Calculated properties

Zr$_{3}$Ir$_{2}$AuZn$_{3}$ (P$\bar{6}$2m)
functional: DFT (r2SCAN)
formation enthalpy: -0.71 eV/atom

RhGaSn (F-43m)
functional: DFT (r2SCAN)
shortest Rh–Ga distance: 2.64 angstrom
shortest Rh–Sn distance: 2.64 angstrom

ordered Mg$_{0.75}$Zn$_{0.25}$O (Cm)
functional: r2SCAN + spin-orbit coupling
valence-band spin-splitting energy: 0.00 meV
spin-splitting energy ΔE (CB): 0.00 meV

CaU(PO$_{4}$)$_{2}$ (Pnma)
functional: r2SCAN+U
average net Bader charge per Ca atom: 1.67 e
average net Bader charge per U atom: 2.80 e
average net Bader charge per P atom: 3.88 e
average net Bader charge per O atom: -1.53 e

Zr$_{5}$Ga$_{3}$ (P6$_{3}$/mcm)
functional: DFT (r2SCAN)
4d-projected electron count per Zr site in the occupied bands: 2.9
occupied Zr 4d band centre relative to E$_{F}$: -1.33 eV
4s-projected electron count per Ga site in the occupied bands: 1.1
occupied Ga 4s band centre relative to E$_{F}$: -6.25 eV
4p-projected electron count per Ga site in the occupied bands: 2.5
occupied Ga 4p band centre relative to E$_{F}$: -1.72 eV

Ta$_{2}$WTe$_{2}$Se$_{4}$ (P3m1)
functional: r2SCAN+rVV10
plasma frequency: 1.60 eV
square root of the mean-square Fermi velocity: 2.58 ×10⁵ m/s
ρλ: 54.3 ×10⁻¹⁶ Ω m²
ħω_p,min: 0.19 eV
Drude plasma energy (maximum over directions): 1.95 eV
ρ × λ (best axis): 36.4 ×10⁻¹⁶ Ω m²

Ca2AgAtO6 (R3)
functional: DFT (r2SCAN)
average QTAIM atomic volume of Ag: 17.0 Å³
average QTAIM atomic volume of Ca: 12.4 Å³
average QTAIM atomic volume of At: 12.2 Å³
average QTAIM atomic volume of O: 14.9 Å³

LaRu$_{4}$P$_{3}$ (P4/mmm)
functional: DFT (r2SCAN)
average net Bader charge per La atom: 1.58 e
average net Bader charge per Ru atom: -0.09 e
average net Bader charge per P atom: -0.41 e

Ti$_{4}$Ru (R$\bar{3}$m)
functional: DFT (r2SCAN)
remark: metallic, and in good metals electrons carry most of the heat
B/G: 2.05
longitudinal wave velocity: 6.32 km/s
transverse elastic wave velocity v$_{t}$: 3.43 km/s
average sound speed v$_{avg}$: 3.83 km/s
Debye temperature: 453 K
κ$_{min}$: 1.2 W/m-K

NiAuAl2 (P4/mmm)
functional: DFT (r2SCAN)
3d-projected electron count per Ni site in the occupied bands: 9.0
occupied Ni 3d band centre relative to E$_{F}$: -2.54 eV
5d-projected electron count per Au site in the occupied bands: 9.6
occupied Au 5d band centre relative to E$_{F}$: -6.15 eV
3p-projected electron count per Al site in the occupied bands: 2.4
occupied Al 3p band centre relative to E$_{F}$: -4.95 eV

ScFeGa$_{5}$ (P4/mmm)
functional: DFT (r2SCAN)
avg. spin mag. moment per Fe (own + induced): 1.61 Bohr magnetons

V$_{3}$W$_{3}$Ge$_{2}$ (R32)
functional: DFT (r2SCAN)
4p-projected electron count per Ge site in the occupied bands: 3.1
occupied Ge 4p band centre relative to E$_{F}$: -4.39 eV

Cs$_{4}$BiPa$_{3}$O$_{12}$ (Im$\bar{3}$m)
functional: hybrid DFT (HSE06)
calculated band gap including spin-orbit coupling: 2.00 eV

CdGaTaO$_{5}$ (C2/c)
functional: DFT (r2SCAN)
calculated VBM–CBM gap: 3.08 eV

CaIrF$_{6}$·2H$_{2}$O (P2$_{1}$/c)
functional: r2SCAN shifted to the HSE06 gap
index of refraction for 589 nm light polarized perpendicular to the bc-plane: 1.59
b-axis refractive index at 589 nm: 1.61
c-axis refractive index at 589 nm: 1.63

HfZrTiNi$_{2}$Pd$_{2}$As$_{4}$ (Pm)
functional: DFT (r2SCAN)
DOS(E$_{F}$) (with SOC): 0.13 per eV per atom